Relaxed structures from a DFT study of Zn on Al's site near the interface of amorphous Al2O3 on amorphous InGa3Zn2O8

They can include metastable forms and reference structures, such as a clean host or a free molecule. Learned potentials proposed many of the starting structures, and made any amorphous part.

A periodic cell (Al51Ga30In10O158Zn21, charge +1), relaxed in r2SCAN:
270
Lattice="11 0 0 0 11 0 0 0 25.3497" pbc="T T T"
O 8.016 9.547 0.124
Ga 8.338 3.877 0.206
O 0.322 9.904 0.287
In 2.454 3.83 0.43
O 5.361 7.021 0.592
Zn 7.623 0.377 0.74
Zn 3.612 0.66 0.691
Ga 9.618 9.12 0.922
Ga 5.434 5.115 0.978
Ga 3.375 7.225 1.027
O 5.748 3.166 1.22
O 8.924 5.426 1.168
O 1.494 7.705 1.242
O 3.573 5.345 1.316
In 10.954 6.177 1.257
O 8.925 2.806 1.619
O 2.967 2.252 1.693
Zn 10.868 2.862 1.713
O 0.34 0.995 1.761
O 3.298 10.104 1.754
Zn 1.458 9.669 1.914
O 6.282 0.353 2.174
O 9.001 10.547 2.2
O 9.837 7.8 2.332
O 0.696 4.457 2.367
Ga 6.024 2.08 2.637
Zn 8.259 6.448 2.714
O 5.972 5.506 2.787
O 3.91 7.786 2.791
O 7.146 8.03 2.862
Ga 10.316 0.372 3.186
Zn 8.613 3.749 3.232
Ga 5.59 7.269 3.367
Ga 2.805 1.997 3.473
Ga 3.856 9.865 3.47
In 7.287 10.002 3.455
O 0.396 9.816 3.616
O 4.63 2.538 3.872
O 7.272 2.474 3.942
Zn 4.71 4.569 3.875
O 0.913 6.712 3.91
Ga 10.68 8.074 3.965
Ga 1.238 4.809 4.097
O 2.866 0.339 4.169
O 10.025 1.825 4.321
O 8.657 5.301 4.278
Zn 2.745 7.15 4.317
O 5.428 9.755 4.405
O 1.763 2.967 4.593
O 3.096 5.243 4.725
O 8.607 10.674 4.956
O 2.972 8.901 5.052
Ga 8.3 1.53 5.2
O 5.246 7.234 5.202
Zn 1.608 10.326 5.155
Ga 5.463 2.468 5.575
O 5.867 4.279 5.604
O 9.996 8.002 5.64
O 0.494 4.695 5.848
Zn 10.689 2.894 5.881
Ga 4.639 8.856 5.996
O 6.64 1.176 6.126
In 7.779 4.996 6.187
Zn 4.763 5.855 6.389
O 8.733 2.891 6.486
In 2.417 3.862 6.558
Zn 10.726 6.337 6.592
In 9.106 9.58 6.705
O 0.545 10.29 6.704
O 4.031 2.448 6.755
O 4.529 10.456 7.005
O 7.069 9.171 7.228
Ga 6.307 10.83 7.385
O 0.941 2.454 7.454
O 9.149 5.761 7.474
O 1.316 7.054 7.479
O 6.282 6.015 7.636
Zn 1.491 0.584 7.78
O 3.635 5.105 7.755
O 4.207 8.052 7.794
Ga 0.841 8.747 7.792
O 8.843 0.27 8.076
Ga 4.432 1.919 8.463
In 8.022 2.231 8.462
O 10.099 8.869 8.492
O 6.116 1.172 8.712
Zn 2.881 6.729 8.705
Ga 3.851 9.796 8.688
In 6.171 7.83 8.791
O 3.133 0.743 8.911
Ga 5.418 4.837 8.939
O 2.018 9.537 8.914
O 7.108 4.02 9.06
Ga 0.354 2.747 9.226
Zn 8.764 5.148 9.253
O 9.628 3.233 9.517
O 0.238 0.883 9.72
O 4.496 3.301 9.669
O 5.472 9.701 9.652
O 1.62 3.967 9.8
Ga 9.581 10.933 9.779
Ga 9.5 7.913 9.938
O 4.856 6.309 9.962
O 7.784 7.289 9.971
O 10.085 6.236 10.345
Zn 1.895 0.06 10.385
Zn 6.29 0.238 10.574
O 8.198 0.999 10.563
O 2.13 6.953 10.619
Ga 3.076 3.358 10.825
O 9.79 9.483 10.999
In 0.773 5.426 11.154
O 2.993 9.829 11.33
O 2.441 1.776 11.534
In 9.125 2.584 11.652
Zn 7.838 6.307 11.744
Ga 4.431 6.38 11.761
Ga 2.204 8.314 11.902
O 10.989 3.53 11.968
O 3.514 4.692 12.04
O 5.309 1.044 12.051
O 8.228 4.465 12.149
O 6.079 6.908 12.408
Zn 3.672 0.19 12.53
O 10.289 1.098 12.832
Ga 1.068 1.582 12.81
Ga 9.857 9.112 12.85
O 3.497 7.483 12.978
O 8.51 7.837 12.963
O 0.64 8.342 12.998
O 0.623 5.654 13.274
Ga 6.18 1.882 13.396
O 1.958 0.091 13.501
Ga 6.748 8.25 13.531
O 8.026 2.129 13.622
O 5.987 3.695 13.657
Al 0.057 4.063 13.681
Al 7.827 4.094 13.834
Zn 4.107 4.152 13.763
O 6.588 10.048 13.763
O 1.29 2.871 14.079
Al 0.718 7.064 14.271
O 9.729 10.031 14.438
Ga 9.455 0.952 14.587
O 9.557 4.038 14.602
O 7.516 5.611 14.794
Al 3.758 7.51 14.813
O 4.225 5.717 15.016
O 5.529 1.373 15.106
O 5.79 7.628 15.084
O 3.383 9.317 15.073
Al 2.018 10.488 15.13
O 2.108 6.799 15.265
O 10.359 7.29 15.336
Al 6.502 10.86 15.298
O 3.314 3.438 15.5
Al 5.897 5.802 15.621
Al 8.798 6.501 15.727
Al 1.481 2.517 15.847
O 8.092 0.381 15.909
O 10.566 1.907 15.9
Al 2.58 5.139 15.883
Al 9.98 9.006 15.944
O 2.329 0.961 16.04
O 0.71 9.667 16.045
O 0.884 4.29 16.14
O 8.299 8.225 16.087
Al 4.825 2.709 16.156
Al 9.883 3.581 16.397
O 5.862 4.135 16.472
O 5.777 9.827 16.504
Al 6.623 8.232 16.727
Al 4.108 9.39 16.702
O 9.051 5.196 16.939
O 8.166 2.882 16.954
O 4.117 7.679 17
O 6.736 6.391 17.179
Al 7.379 4.427 17.361
Al 8.065 1.22 17.475
O 2.719 5.329 17.626
O 4.4 1.959 17.655
O 2.976 10.207 17.66
O 1.632 2.531 17.807
Al 1.215 9.634 17.774
Al 2.775 1.037 17.919
Al 2.967 7.004 18.144
O 10.27 9.118 18.115
O 10.39 3.467 18.226
Al 1.263 4.347 18.217
O 1.493 7.967 18.237
O 6.633 0.634 18.331
O 9.445 0.809 18.508
O 6.936 8.567 18.454
O 0.986 0.202 18.606
Al 0.015 1.805 18.566
O 0.21 5.744 18.598
Al 7.337 6.859 18.922
Al 10.839 7.452 18.937
Al 9.551 5.058 18.962
O 7.591 4.799 19.085
O 9.086 6.879 19.095
Al 5.231 1.587 19.206
Al 6.48 10.095 19.371
Al 9.536 10.236 19.367
O 3.498 0.959 19.666
O 4.852 9.355 19.721
O 3.57 6.827 19.776
O 1.957 4.253 20.023
O 6.046 2.936 20.137
O 6.069 6.477 20.113
O 0.553 1.887 20.279
O 8.036 10.038 20.267
Al 1.081 0.14 20.49
Al 6.247 4.722 20.529
O 5.808 0.484 20.617
O 2.229 9.742 20.611
O 9.855 4.704 20.688
O 0.28 7.497 20.672
Al 4.971 7.818 20.674
Al 3.896 10.522 20.687
Al 3.02 5.487 20.759
O 10.537 10.301 20.786
Al 1.402 3.049 21.223
O 4.449 4.637 21.39
Al 6.647 1.834 21.494
Al 0.127 5.801 21.538
Al 1.833 8.168 21.56
O 6.328 8.561 21.7
O 1.885 6.263 21.868
O 3.683 8.154 21.94
O 8.331 2.35 21.975
O 7.263 4.886 22.043
Al 7.702 9.575 21.96
Al 8.934 4.199 22.147
O 2.772 2.47 22.249
O 1.11 0.386 22.285
O 0.528 4.004 22.391
O 4.006 10.966 22.478
Al 10.72 10.176 22.614
Al 4.201 3.428 22.675
O 9.205 9.053 22.735
O 5.69 2.485 22.845
O 9.915 6.039 22.789
O 7.183 0.123 22.854
Al 2.572 0.848 23.049
O 0.911 8.822 23.047
O 5.071 6.366 23.423
Al 8.529 1.358 23.468
Al 6.683 5.768 23.488
Al 5.45 10.835 23.548
Al 9.34 7.466 23.576
Al 4.293 7.918 23.564
O 10.044 0.495 23.881
O 9.319 3.777 23.933
Al 0.079 4.006 24.064
O 7.72 7.038 24.057
O 5.392 9.19 24.121
O 4.09 3.541 24.438
O 2.166 0.602 24.709
O 2.913 7.931 24.658
Al 5.757 2.624 24.762
O 6.655 4.536 24.829
Al 1.127 8.367 24.797
O 5.155 0.91 24.905
O 7.585 1.949 24.861
O 0.964 5.183 25.014
O 10.365 7.697 25.014
O 0.543 2.626 25.095
Al 0.455 0.767 25.242
Zn 6.688 8.225 25.249

A periodic cell (Al51Ga30In10O158Zn21, charge +2, net moment 1 μB), relaxed in r2SCAN:
270
Lattice="11 0 0 0 11 0 0 0 25.3497" pbc="T T T"
O 8.068 9.568 0.115
Ga 8.368 3.829 0.215
O 0.355 9.904 0.3
In 2.47 3.812 0.425
O 5.379 6.994 0.442
Zn 7.678 0.384 0.727
Zn 3.631 0.644 0.697
Ga 9.653 9.113 0.921
Ga 5.447 5.068 0.963
Ga 3.376 7.215 1.036
O 8.973 5.378 1.135
O 5.767 3.132 1.233
In 10.977 6.158 1.226
O 1.517 7.689 1.24
O 3.6 5.341 1.295
O 8.961 2.738 1.615
O 3.006 2.245 1.697
Zn 10.904 2.859 1.717
O 0.4 0.993 1.78
O 3.345 10.087 1.775
Zn 1.502 9.664 1.921
O 6.326 0.326 2.157
O 9.063 10.526 2.215
O 9.865 7.774 2.322
O 0.743 4.457 2.356
Ga 6.048 2.039 2.646
Zn 8.286 6.407 2.659
O 5.987 5.499 2.753
O 3.974 7.751 2.778
O 7.162 7.996 2.779
Ga 10.375 0.355 3.191
Zn 8.654 3.671 3.226
Ga 5.641 7.248 3.4
In 7.342 9.964 3.408
Ga 2.827 1.977 3.471
Ga 3.912 9.864 3.49
O 0.448 9.792 3.627
Zn 4.738 4.53 3.836
O 4.656 2.51 3.88
O 0.966 6.712 3.917
O 7.288 2.43 3.965
Ga 10.71 8.056 3.951
Ga 1.269 4.817 4.088
O 2.909 0.328 4.19
O 8.699 5.255 4.218
O 10.035 1.786 4.338
Zn 2.786 7.161 4.316
O 5.503 9.721 4.391
O 1.796 2.978 4.578
O 3.166 5.254 4.757
O 8.592 10.628 4.975
O 3.081 8.886 5.072
Ga 8.308 1.476 5.221
O 5.378 7.211 5.246
Zn 1.673 10.273 5.171
Ga 5.484 2.443 5.586
O 5.889 4.264 5.587
O 10.002 7.972 5.617
Zn 10.702 2.894 5.848
O 0.509 4.694 5.83
Ga 4.78 8.864 6.019
In 7.821 4.94 6.1
O 6.667 1.187 6.207
Zn 4.733 5.81 6.322
O 8.756 2.871 6.483
In 2.407 3.851 6.556
Zn 10.721 6.321 6.59
In 9.035 9.484 6.687
O 0.565 10.284 6.692
O 4.036 2.47 6.756
O 4.592 10.466 7.024
O 6.995 9.09 7.201
O 0.916 2.476 7.448
O 9.104 5.767 7.423
O 1.296 7.058 7.479
Ga 6.379 10.819 7.499
Zn 1.451 0.611 7.746
O 3.625 5.125 7.749
O 6.252 5.954 7.651
O 4.247 8.032 7.797
Ga 0.82 8.755 7.786
O 8.651 0.195 8.073
In 7.982 2.254 8.431
Ga 4.394 1.891 8.454
O 10.071 8.889 8.484
Zn 2.844 6.783 8.707
Ga 3.849 9.796 8.662
O 6.093 1.225 8.764
O 3.089 0.713 8.872
O 7.018 4.134 8.921
Ga 5.234 4.822 8.94
In 6.147 7.817 8.86
O 2.033 9.459 8.931
Ga 0.292 2.758 9.215
Zn 8.764 5.214 9.225
O 9.556 3.263 9.493
O 0.173 0.867 9.646
O 5.497 9.74 9.626
O 4.425 3.271 9.677
O 1.573 3.954 9.798
Ga 9.511 10.924 9.755
O 7.802 7.212 9.939
Ga 9.501 7.917 9.947
O 4.828 6.315 9.967
Zn 1.846 0.028 10.345
O 10.146 6.254 10.276
O 8.173 1.035 10.546
Zn 6.264 0.279 10.612
O 2.181 6.928 10.661
Ga 3.007 3.322 10.844
O 9.734 9.49 10.991
In 0.772 5.422 11.179
O 2.97 9.829 11.32
O 2.367 1.727 11.5
In 9.102 2.59 11.671
Zn 7.752 6.307 11.763
Ga 4.329 6.393 11.758
Ga 2.171 8.331 11.919
O 10.949 3.543 11.979
O 3.464 4.671 12.036
O 5.255 1.071 12.062
O 8.171 4.47 12.126
O 6 6.956 12.366
Zn 3.635 0.179 12.534
O 10.246 1.076 12.816
Ga 1.027 1.533 12.811
O 8.447 7.849 12.936
Ga 9.809 9.109 12.852
O 3.44 7.489 13.008
O 0.588 8.325 12.978
O 0.633 5.64 13.288
Ga 6.144 1.893 13.409
O 1.923 0.051 13.5
Ga 6.687 8.267 13.519
O 7.993 2.131 13.611
O 5.959 3.707 13.656
Al 0.059 4.052 13.716
Al 7.8 4.102 13.827
Zn 4.08 4.153 13.763
O 6.545 10.066 13.755
O 1.282 2.827 14.054
Al 0.695 7.061 14.272
O 9.704 10.027 14.437
Ga 9.423 0.946 14.586
O 9.524 4.031 14.587
O 7.488 5.621 14.783
Al 3.724 7.508 14.836
O 4.193 5.715 15.015
O 5.501 1.382 15.115
O 5.761 7.63 15.079
O 3.358 9.317 15.082
Al 1.992 10.479 15.139
O 2.074 6.806 15.287
O 10.325 7.287 15.318
Al 6.47 10.868 15.299
O 3.287 3.432 15.495
Al 5.869 5.802 15.618
Al 8.768 6.503 15.73
Al 1.464 2.506 15.834
O 8.065 0.384 15.904
O 10.538 1.899 15.888
Al 2.535 5.129 15.868
Al 9.958 9 15.943
O 2.311 0.952 16.041
O 0.841 4.278 16.058
O 8.277 8.23 16.088
O 0.685 9.658 16.052
Al 4.797 2.716 16.165
Al 9.865 3.58 16.389
O 5.84 4.139 16.473
O 5.75 9.83 16.502
Al 6.601 8.238 16.717
Al 4.084 9.389 16.706
O 9.024 5.192 16.936
O 8.147 2.882 16.965
O 4.093 7.674 16.998
O 6.712 6.398 17.175
Al 7.355 4.425 17.367
Al 8.054 1.218 17.474
O 2.687 5.305 17.609
O 4.381 1.966 17.667
O 2.963 10.204 17.678
O 1.612 2.536 17.793
Al 1.194 9.627 17.783
Al 2.757 1.036 17.919
Al 2.933 6.978 18.123
O 10.267 9.118 18.136
O 10.378 3.465 18.218
O 1.485 7.965 18.248
O 6.619 0.638 18.328
Al 1.255 4.337 18.256
O 6.912 8.578 18.442
O 9.422 0.797 18.522
O 0.976 0.202 18.608
Al 10.995 1.801 18.567
O 0.21 5.741 18.59
Al 9.551 5.075 18.941
Al 7.337 6.874 18.909
Al 10.836 7.445 18.961
O 7.551 4.825 19.09
O 9.076 6.883 19.07
Al 5.22 1.6 19.217
Al 6.477 10.111 19.358
Al 9.523 10.22 19.384
O 3.492 0.954 19.674
O 3.571 6.783 19.75
O 4.879 9.353 19.783
O 1.986 4.231 20.031
O 6.027 2.958 20.152
O 6.112 6.543 20.177
O 0.554 1.885 20.272
O 8.014 9.964 20.284
Al 1.072 0.137 20.49
Al 6.263 4.745 20.545
O 5.833 0.497 20.619
Al 4.891 7.787 20.625
O 2.219 9.724 20.619
O 9.852 4.732 20.668
O 0.257 7.507 20.69
Al 3.868 10.518 20.685
Al 3.014 5.476 20.791
O 10.513 10.333 20.809
Al 1.411 3.033 21.223
Al 6.678 1.849 21.48
O 4.48 4.693 21.456
Al 0.134 5.816 21.517
Al 1.8 8.135 21.555
O 8.354 2.38 21.94
O 1.884 6.234 21.9
O 3.691 8.091 21.939
O 6.36 8.506 21.864
Al 7.76 9.616 22.007
Al 8.972 4.221 22.139
O 7.272 4.89 22.067
O 1.125 0.396 22.284
O 2.79 2.479 22.258
O 0.502 3.963 22.373
O 4.008 10.967 22.465
Al 10.743 10.186 22.628
Al 4.226 3.42 22.683
O 7.233 0.162 22.837
O 9.934 5.978 22.817
O 9.239 9.042 22.761
O 5.7 2.444 22.85
Al 2.583 0.854 23.05
O 0.935 8.828 23.057
Al 8.605 1.462 23.468
Al 6.722 5.745 23.53
Al 5.487 10.905 23.484
O 5.072 6.352 23.628
Al 9.377 7.437 23.575
Al 4.29 7.935 23.561
O 10.074 0.516 23.895
O 9.336 3.676 23.924
O 5.507 9.188 23.923
Al 0.096 3.994 24.05
O 7.762 7.013 24.057
O 4.127 3.526 24.451
O 2.191 0.599 24.712
O 2.962 8.021 24.693
Al 5.775 2.594 24.774
O 6.685 4.507 24.849
Al 1.151 8.387 24.802
O 5.177 0.874 24.906
O 7.594 1.952 24.861
O 0.995 5.172 24.991
O 10.401 7.692 25.01
O 0.575 2.627 25.107
Zn 6.76 8.249 25.213
Al 0.484 0.768 25.251

A periodic cell (Al51Ga30In10O158Zn21, charge +3), relaxed in r2SCAN:
270
Lattice="11 0 0 0 11 0 0 0 25.3497" pbc="T T T"
O 8.019 9.531 0.134
Ga 8.338 3.827 0.188
O 0.324 9.886 0.288
In 2.459 3.816 0.422
O 5.361 6.994 0.558
Zn 7.633 0.365 0.747
Zn 3.613 0.65 0.696
Ga 9.626 9.106 0.932
Ga 5.437 5.086 0.976
Ga 3.362 7.201 1.032
O 5.756 3.15 1.221
O 8.915 5.37 1.208
O 3.578 5.326 1.325
In 10.958 6.158 1.264
O 1.493 7.69 1.25
O 8.96 2.775 1.601
O 2.968 2.242 1.695
Zn 10.903 2.84 1.725
O 0.356 0.971 1.768
O 3.303 10.101 1.769
Zn 1.461 9.665 1.917
O 6.291 0.343 2.181
O 9.015 10.535 2.196
O 9.841 7.779 2.342
O 0.688 4.451 2.386
Ga 6.04 2.07 2.644
Zn 8.258 6.46 2.718
O 5.976 5.504 2.779
O 3.923 7.772 2.783
O 7.138 8.031 2.82
Ga 10.325 0.356 3.2
Zn 8.622 3.777 3.171
Ga 5.599 7.265 3.369
Ga 2.815 1.996 3.476
Ga 3.865 9.874 3.484
In 7.301 9.992 3.453
O 0.407 9.799 3.624
O 4.643 2.525 3.871
O 7.314 2.495 3.91
Zn 4.719 4.552 3.864
O 0.931 6.702 3.918
Ga 10.692 8.061 3.973
Ga 1.24 4.814 4.113
O 2.873 0.343 4.184
O 10.051 1.814 4.332
O 8.661 5.299 4.264
Zn 2.753 7.157 4.308
O 5.445 9.729 4.401
O 1.799 3 4.594
O 3.144 5.267 4.784
O 8.624 10.67 4.943
O 2.999 8.898 5.052
Ga 8.305 1.533 5.18
O 5.296 7.232 5.214
Zn 1.62 10.314 5.164
Ga 5.439 2.451 5.59
O 5.854 4.261 5.597
O 10.009 7.986 5.648
Zn 10.68 2.888 5.893
O 0.491 4.694 5.864
Ga 4.668 8.859 6.007
O 6.637 1.163 6.091
In 7.769 4.958 6.155
Zn 4.728 5.85 6.349
O 8.723 2.891 6.481
In 2.406 3.852 6.586
Zn 10.722 6.332 6.615
In 9.104 9.571 6.697
O 0.555 10.283 6.709
O 4.014 2.444 6.768
O 4.545 10.458 7.009
O 7.063 9.156 7.212
Ga 6.33 10.831 7.386
O 0.928 2.458 7.457
O 9.12 5.758 7.45
O 1.321 7.045 7.48
O 6.253 5.999 7.596
Zn 1.474 0.59 7.784
O 3.649 5.114 7.753
O 4.22 8.045 7.783
Ga 0.841 8.745 7.799
O 8.813 0.26 8.06
Ga 4.425 1.899 8.469
In 8.022 2.235 8.461
O 10.094 8.867 8.485
O 6.121 1.183 8.7
Zn 2.894 6.757 8.716
Ga 3.855 9.797 8.689
In 6.179 7.827 8.793
O 3.123 0.723 8.906
Ga 5.374 4.83 8.926
O 2.029 9.494 8.934
O 7.097 4.061 9.006
Ga 0.342 2.75 9.237
Zn 8.771 5.171 9.257
O 9.611 3.247 9.509
O 5.486 9.7 9.642
O 0.228 0.875 9.698
O 4.489 3.291 9.666
O 1.625 3.961 9.788
Ga 9.568 10.925 9.762
O 4.856 6.315 9.94
O 7.804 7.214 9.936
Ga 9.504 7.906 9.938
O 10.152 6.24 10.275
Zn 1.885 0.052 10.385
O 8.193 1.008 10.543
Zn 6.289 0.239 10.576
O 2.208 6.94 10.649
Ga 3.07 3.342 10.829
O 9.76 9.479 10.987
In 0.802 5.428 11.154
O 3.001 9.835 11.33
O 2.422 1.765 11.527
In 9.12 2.573 11.655
Ga 4.357 6.399 11.734
Zn 7.774 6.308 11.755
O 10.971 3.541 11.948
Ga 2.198 8.336 11.918
O 5.3 1.057 12.037
O 3.494 4.688 12.031
O 8.211 4.474 12.133
O 6.024 6.937 12.373
Zn 3.675 0.19 12.537
O 10.283 1.097 12.827
Ga 1.064 1.567 12.818
Ga 9.832 9.103 12.839
O 8.471 7.839 12.938
O 3.471 7.489 12.998
O 0.619 8.335 12.98
O 0.635 5.648 13.265
Ga 6.17 1.887 13.388
O 1.956 0.079 13.499
Ga 6.71 8.264 13.514
O 8.019 2.135 13.609
O 5.982 3.704 13.637
Al 0.048 4.062 13.664
Al 7.821 4.094 13.83
Zn 4.104 4.163 13.757
O 6.565 10.06 13.751
O 1.274 2.869 14.073
Al 0.718 7.06 14.261
O 9.716 10.028 14.421
Ga 9.446 0.949 14.582
O 9.552 4.045 14.592
O 7.507 5.61 14.787
Al 3.744 7.509 14.827
O 4.214 5.716 15.018
O 5.519 1.379 15.096
O 5.784 7.627 15.076
O 3.373 9.318 15.077
Al 2.006 10.481 15.131
O 2.093 6.796 15.278
O 10.348 7.286 15.31
Al 6.489 10.866 15.292
O 3.301 3.436 15.494
Al 5.888 5.8 15.616
Al 8.793 6.496 15.716
Al 1.47 2.51 15.844
O 8.084 0.383 15.9
O 10.557 1.905 15.894
Al 2.572 5.134 15.882
Al 9.97 9 15.918
O 2.318 0.953 16.04
O 0.694 9.662 16.046
O 8.298 8.219 16.087
Al 4.812 2.709 16.151
O 0.873 4.282 16.155
Al 9.88 3.58 16.392
O 5.856 4.132 16.462
O 5.774 9.829 16.502
Al 6.62 8.232 16.716
Al 4.104 9.394 16.7
O 9.05 5.199 16.941
O 8.166 2.883 16.951
O 4.113 7.68 16.992
O 6.728 6.388 17.176
Al 7.372 4.424 17.351
Al 8.064 1.219 17.468
O 2.713 5.323 17.628
O 4.392 1.956 17.65
O 2.97 10.203 17.668
O 1.621 2.519 17.812
Al 1.203 9.627 17.773
Al 2.769 1.034 17.919
Al 2.965 6.999 18.134
O 10.27 9.105 18.133
O 10.383 3.463 18.233
Al 1.26 4.333 18.208
O 1.492 7.962 18.247
O 6.632 0.636 18.331
O 6.933 8.563 18.449
O 9.438 0.8 18.512
O 0.979 0.191 18.617
Al 0.007 1.797 18.572
O 0.21 5.735 18.622
Al 7.329 6.854 18.912
Al 10.834 7.452 18.927
Al 9.54 5.043 18.957
O 7.581 4.797 19.08
O 9.085 6.87 19.105
Al 5.226 1.589 19.197
Al 6.481 10.096 19.355
Al 9.532 10.227 19.369
O 3.494 0.961 19.668
O 4.859 9.349 19.734
O 3.579 6.817 19.767
O 1.958 4.24 20.021
O 6.037 2.935 20.141
O 6.077 6.48 20.126
O 0.543 1.875 20.291
O 8.027 10.018 20.271
Al 1.078 0.129 20.491
Al 6.251 4.718 20.525
O 5.8 0.478 20.616
O 2.24 9.737 20.627
O 9.836 4.698 20.693
Al 3.026 5.473 20.74
O 0.276 7.481 20.675
Al 4.96 7.806 20.669
Al 3.909 10.534 20.688
O 10.537 10.278 20.792
Al 1.408 3.035 21.221
O 4.449 4.641 21.407
Al 6.639 1.828 21.488
Al 0.122 5.772 21.542
Al 1.839 8.171 21.57
O 6.312 8.549 21.729
O 1.878 6.265 21.837
O 3.683 8.123 21.95
O 8.326 2.332 21.976
O 7.258 4.873 22.046
Al 7.7 9.564 21.965
Al 8.917 4.16 22.144
O 1.111 0.366 22.29
O 2.771 2.456 22.255
O 0.537 4.006 22.384
O 4.009 10.949 22.486
Al 10.717 10.162 22.62
Al 4.202 3.413 22.676
O 9.2 9.042 22.744
O 5.687 2.464 22.849
O 9.918 6.041 22.788
O 7.184 0.106 22.859
Al 2.574 0.832 23.053
O 0.906 8.802 23.052
Al 8.525 1.329 23.463
Al 6.693 5.748 23.496
O 5.073 6.355 23.464
Al 5.455 10.829 23.549
Al 9.343 7.461 23.583
Al 4.292 7.912 23.576
O 10.045 0.48 23.883
O 9.326 3.774 23.925
Al 0.087 3.99 24.061
O 7.726 7.02 24.074
O 5.416 9.172 24.112
O 4.098 3.531 24.442
O 2.17 0.585 24.715
O 2.915 7.926 24.668
Al 5.756 2.607 24.762
O 6.663 4.515 24.829
Al 1.125 8.353 24.805
O 5.16 0.891 24.914
O 7.591 1.937 24.861
O 0.965 5.169 25.017
O 10.363 7.676 25.027
O 0.552 2.611 25.094
Al 0.457 0.751 25.244
Zn 6.697 8.211 25.257
